Calculated properties

We ran HSE06-D3(BJ)//r2SCAN+rVV10 with a CCSD(T) cluster correction on the etch step (*O)3SiF + Cl2(g) → (*O)2SiClF + *OCl (Cl2 breaking the Si-O back bond) on α-cristobalite SiO2(101) with 4.9 single silanols per nm² (1.63 nm² cell) (remark: not checked against measurements) and found that its pre-reaction adsorption energy (negative = favorable) is -0.35 eV and its product energy relative to the separated reactants is 2.00 eV.
We ran DFT (r2SCAN) on an SnS-type monolayer of Ge2SSe (Ge and S above, Ge and Se below) (polar initial guess, then relaxed) (remark: not checked against measurements) and found that its VBM relative to the vacuum level above is -5.301 eV and its CBM energy referenced to the top-surface vacuum level is -3.348 eV.
When a slab model of the orthorhombic Pca21 HfO2 (011) surface (free-standing, 6 cation layers) (P ∥ c, F⁻(ads) on the P+ face and substitutional F_O on the P− face, 1 of each per 37 Å² cell) is calculated with HSE06 on r2SCAN+rVV10 geometries (remark: not checked against measurements; the bare film is only metastable), the formation energy per surface charge pair from the bare film and HF, with H2O as byproduct (negative values are favorable) is -4.102 eV and the ionization potential change ΔI compared with the bare slab (bulk valence band top to vacuum level, both faces averaged) is 1.08 eV.
We ran DFT (r2SCAN) on an O atom (bonded to 3 Ga; 2.92 Å from the defect) at an O vacancy (charge 0; the missing O was bonded to 3 Ga; nearest metals Ga at 1.5 Å, Ga at 1.8 Å, Ga at 2.4 Å, Ga at 2.9 Å and In at 3.6 Å) in amorphous In-Ga oxide (In:Ga = 1:5) (remark: such values missed their lab check; a learned potential made the glass) and found that its ¹⁷O NMR quadrupolar coupling parameter C_Q is 5.14 MHz and its quadrupolar asymmetry parameter ηQ is 0.62.